Calculated properties

- C11H8ClN3O (space group #2): r2SCAN + spin-orbit coupling valence-band spin splitting 0.00 meV, spin-splitting parameter α of the valence band 0.00 eV Å, conduction-band spin splitting 0.00 meV, spin-splitting parameter α of the conduction band 0.00 eV Å
- spinel HgAl2Se4: r2SCAN + spin-orbit coupling valence-band spin splitting 0.00 meV, spin-splitting parameter α of the valence band 0.00 eV Å, conduction-band spin splitting 0.00 meV, spin-splitting parameter α of the conduction band 0.00 eV Å
- In1 Se3 (space group #1): r2SCAN + spin-orbit coupling valence-band spin splitting 24 meV, conduction-band spin splitting 28 meV, spin-splitting parameter α of the conduction band 0.23 eV Å
- Cs2CaAg2(SCN)6·2H2O (space group #14): r2SCAN + spin-orbit coupling valence-band spin splitting 0.00 meV, spin-splitting parameter α of the valence band 0.00 eV Å, conduction-band spin splitting 0.00 meV, spin-splitting parameter α of the conduction band 0.00 eV Å
- Bi3 S6 Sc1 (space group #148): r2SCAN + spin-orbit coupling valence-band spin splitting 0.00 meV, spin-splitting parameter α of the valence band 0.00 eV Å, conduction-band spin splitting 0.00 meV, spin-splitting parameter α of the conduction band 0.00 eV Å
- Ba3 Mg1 O9 Pa2 (space group #164): r2SCAN + spin-orbit coupling valence-band spin splitting 0.00 meV, spin-splitting parameter α of the valence band 0.00 eV Å, conduction-band spin splitting 0.00 meV, spin-splitting parameter α of the conduction band 0.00 eV Å
- Cl2 Nb1 O1 (space group #12): r2SCAN + spin-orbit coupling valence-band spin splitting 0.00 meV, spin-splitting parameter α of the valence band 0.00 eV Å, conduction-band spin splitting 0.00 meV, spin-splitting parameter α of the conduction band 0.00 eV Å
- F6 Li1 Si1 Tl1 (space group #149): r2SCAN + spin-orbit coupling valence-band spin splitting 2 meV, conduction-band spin splitting 4 meV, spin-splitting parameter α of the conduction band 0.09 eV Å